{"formula": "Zn2SiO4", "sg": "I-42d", "case": "Au substituting for Si, 1 in 4", "xc": "vdW-DF-cx", "theoretical largest energy gap near the Fermi level [eV]": 1.177, "theoretical E_LUMO − E_HOMO [eV]": 0.112, "experiment": "undoped Zn2SiO4 (willemite, R-3): band gap = 5.4 eV"}
{"formula": "Na2PtO3", "sg": "C2/m", "xc": "DFT-HSE06", "average distance d_avg from Pt to the 6 nearest atoms [Å]": 2.047}
{"formula": "Sr2MnZnO2S2", "sg": "Cm", "case": "neutral Va(Mn) center, 32-atom cell", "xc": "DFT-HSE06", "theoretical largest energy gap near the Fermi level [eV]": 1.918, "theoretical E_LUMO − E_HOMO [eV]": 0.669, "total magnetic moment per cell [Bohr magnetons]": 5, "maximum site-projected spin moment [Bohr magnetons]": 4.130}
{"formula": "Ti2FeCoSb2", "sg": "I-42d", "case": "(110) surface, 8.3 Å film", "xc": "GAM", "average DOS within approximately ±0.2 eV of the Fermi level [states/eV per atom]": 0.616, "spin polarization near the Fermi level [%]": -46.99, "maximum site-projected spin moment [Bohr magnetons]": 2.252}
{"formula": "CsNa2H3", "sg": "Immm", "case": "Li(Na) center, 1 in 18", "xc": "mBEEF", "remark": "doubtful: it includes the strain energy of another functional's geometry", "ΔE_sub [eV]": -0.1}
{"formula": "Sb4Se3Te3", "case": "neutral Sb vacancy (site 1 of 4) in a sheet, 20-atom cell, from the pure elements", "xc": "MACE-MPA-0 (machine-learned potential)", "formation energy [eV]": 1.4}
{"formula": "Ti2TaMn(110) slab", "sg": "P4/mmm", "case": "12.6 Å film", "xc": "MACE-MPA-0 (machine-learned potential)", "surface energy σ [J/m2]": 2.0}
{"formula": "anatase TiO2", "sg": "I41/amd", "case": "(110) surface, 6.7 Å film", "xc": "WC", "E_vac − E_VBM [eV]": 6.5, "experiment": "TiO2 (anatase, I41/amd): ionisation energy = 7.3 eV (valence band maximum relative to vacuum)"}
{"formula": "BaNiSnGe2", "sg": "Fmm2", "xc": "DFT-PBEsol", "volume per atom [Å3/atom]": 21}
{"formula": "HgTe", "sg": "P3221", "case": "Zr(Hg) center, 1 in 12", "xc": "DFT-PBEsol", "remark": "doubtful", "ΔE_sub [eV]": -0.8}
{"formula": "Cr4AlTe8(001) slab", "sg": "F-43m", "case": "16.6 Å film", "xc": "DFT-r2SCAN", "average DOS within approximately ±0.2 eV of the Fermi level [states/eV per atom]": 0.241, "spin polarization near the Fermi level [%]": 63.84, "maximum site-projected spin moment [Bohr magnetons]": 3.257}
{"formula": "HfNi6Sn", "sg": "P4/mmm", "case": "neutral Sn-on-Hf antisite, 32-atom cell", "xc": "DFT-PBEsol", "average DOS within approximately ±0.4 eV of the Fermi level [states/eV per atom]": 0.631}